Computed values

HSE06 on r²SCAN geometries gives a Zn atom (bonded to 5 O; 3.56 Å from the defect) at an O vacancy holding one H (charge -1; as H on metal; the missing O was bonded to 2 In, 1 Ga and 1 Zn; nearest metals Zn at 1.7 Å, Ga at 1.7 Å, In at 2.0 Å, In at 2.3 Å and Zn at 3.2 Å) in melt-quenched amorphous InGaZnO4 (quench rate 3 K/ps) (remark: such values missed their lab check; a learned potential made the glass; it may ionize in a larger cell; metals trap two of the electrons, and in HSE06 such forms are almost never as stable as charge +1) a nuclear quadrupole coupling constant C_Q of ⁶⁷Zn of 13.2 MHz.
LAK on r²SCAN geometries predicts that a Zn atom (bonded to 4 O; 3.77 Å from the defect) at an O vacancy holding one H (charge +1; as H on metal; the missing O was bonded to 1 In and 3 Zn; nearest metals Zn at 1.9 Å, In at 1.9 Å, Zn at 2.1 Å, Zn at 2.6 Å and Zn at 3.3 Å) in amorphous In-Zn oxide (In:Zn = 1:1) (remark: such values missed their lab check; a learned potential made the glass) has a nuclear quadrupole coupling constant C_Q of ⁶⁷Zn of -17.3 MHz.
HSE06 on r²SCAN geometries predicts that a Zn atom (neighbours O at 1.92, 1.95 and 2.02 Å; H at 1.65 Å; nearest metal Zn at 2.99 Å; 1.65 Å from the defect) at an O vacancy holding one H (charge -1; as H on metal; the missing O was bonded to 1 In, 2 Ga and 1 Zn; nearest metals Ga at 1.7 Å, Ga at 1.7 Å, Zn at 1.9 Å, In at 2.6 Å and Ga at 3.2 Å) in amorphous oxide with a metal composition of In:Ga:Zn = 1:3:6 (remark: such values missed their lab check; a learned potential made the glass; metals trap two of the electrons, and in HSE06 such forms are almost never as stable as charge +1; the sign means little, as η is near 1) has a nuclear quadrupole coupling constant C_Q of ⁶⁷Zn of 14.1 MHz and an EFG asymmetry parameter η of 0.95.
DFT-r2SCAN predicts that a Zn atom (bonded to 4 O; 3.06 Å from the defect) at interstitial H (charge +1; as a hydroxyl; nearest metals Zn at 2.5 Å, Zn at 2.6 Å, In at 2.7 Å, In at 2.8 Å and Ga at 2.9 Å) in amorphous oxide with a metal composition of In:Ga:Zn = 1:1:2 (remark: such values missed their lab check; a learned potential made the glass; includes a lasting rearrangement of the glass) has a nuclear quadrupole coupling constant C_Q of ⁶⁷Zn of 20.8 MHz and an EFG asymmetry parameter η of 0.40.
LAK on r²SCAN geometries gives a Zn atom (bonded to 4 O at 1.91 to 1.99 Å) in amorphous In-Ga-Zn oxide (In:Ga:Zn = 5:1:3) (defect-free, quenched sample 1) (remark: such values missed their lab check; a learned potential made the glass) a nuclear quadrupole coupling constant C_Q of ⁶⁷Zn of -14.5 MHz.
DFT-r2SCAN gives a Zn atom (bonded to 4 O; 3.08 Å from the defect) at an O vacancy holding two H (charge 0; as two H on metals; the missing O was bonded to 4 Zn; nearest metals Zn at 1.9 Å, Zn at 2.0 Å, Zn at 2.1 Å, Zn at 2.1 Å and Zn at 3.7 Å) in amorphous oxide with a metal composition of In:Ga:Zn = 1:1:4 (remark: such values missed their lab check; a learned potential made the glass; includes a lasting rearrangement of the glass) a nuclear quadrupole coupling constant C_Q of ⁶⁷Zn of 14.4 MHz and an EFG asymmetry parameter η of 0.33.
HSE06 on r²SCAN geometries predicts that a Zn atom (bonded to 4 O; 3.36 Å from the defect) at an O vacancy holding two H (charge 0; as two H on metals; the missing O was bonded to 1 In and 3 Zn; nearest metals Zn at 1.9 Å, Zn at 2.1 Å, Zn at 2.2 Å, In at 2.3 Å and Zn at 3.0 Å) in amorphous ternary oxide containing indium and zinc in a mole ratio of 1 to 3 (remark: such values missed their lab check; a learned potential made the glass) has a nuclear quadrupole coupling constant C_Q of ⁶⁷Zn of 19.8 MHz.
DFT-r2SCAN gives a Zn atom (bonded to 4 O; 2.89 Å from the defect) at an O vacancy (charge +2; the missing O was bonded to 1 In, 1 Ga and 1 Zn; nearest metals In at 2.8 Å, Zn at 2.9 Å, Ga at 3.1 Å, In at 3.3 Å and Ga at 3.5 Å) in amorphous oxide with a metal composition of In:Ga:Zn = 2:3:1 (remark: such values missed their lab check; a learned potential made the glass; includes a lasting rearrangement of the glass) a nuclear quadrupole coupling constant C_Q of ⁶⁷Zn of 32.2 MHz and an EFG asymmetry parameter η of 0.26.
LAK on r²SCAN geometries predicts that a Zn atom (bonded to 4 O at 1.91 to 2.03 Å) (the higher in coupling of 2 such) in amorphous oxide with a metal composition of In:Ga:Zn = 3:1:1 (non-defective cell, melt-quench realization 1) (remark: such values missed their lab check; a learned potential made the glass; the sign means little, as η is near 1) has a nuclear quadrupole coupling constant C_Q of ⁶⁷Zn of -15.7 MHz.
HSE06 on r²SCAN geometries gives a Zn atom (neighbours O at 1.96, 2.00 and 2.00 Å; H at 1.69 and 2.07 Å; nearest metal Ga at 2.94 Å; 1.69 Å from the defect) at an O vacancy holding two H (charge 0; as two H on metals; the missing O was bonded to 1 In, 1 Ga and 2 Zn; nearest metals Zn at 1.7 Å, Ga at 1.9 Å, Zn at 2.3 Å, In at 2.4 Å and Zn at 3.5 Å) in amorphous oxide with a metal composition of In:Ga:Zn = 1:3:2 (remark: such values missed their lab check; a learned potential made the glass) a nuclear quadrupole coupling constant C_Q of ⁶⁷Zn of -9.6 MHz and an EFG asymmetry parameter η of 0.67.
HSE06 on r²SCAN geometries predicts that a Zn atom (bonded to 4 O; 3.74 Å from the defect) at an O vacancy holding two H (charge 0; as two H on metals; the missing O was bonded to 4 Zn; nearest metals Zn at 1.7 Å, Zn at 1.8 Å, Zn at 2.8 Å, Zn at 2.9 Å and Zn at 3.7 Å) in amorphous ternary oxide containing gallium and zinc in a mole ratio of 1 to 5 (remark: such values missed their lab check; a learned potential made the glass; the sign means little, as η is near 1) has a nuclear quadrupole coupling constant C_Q of ⁶⁷Zn of -22.2 MHz.
LAK on r²SCAN geometries predicts that a Zn atom (bonded to 4 O at 1.87 to 2.35 Å) in amorphous oxide with a metal composition of In:Ga:Zn = 2:2:1 (non-defective cell, melt-quench realization 2) (remark: such values missed their lab check; a learned potential made the glass; the sign means little, as η is near 1) has a nuclear quadrupole coupling constant C_Q of ⁶⁷Zn of 34.1 MHz.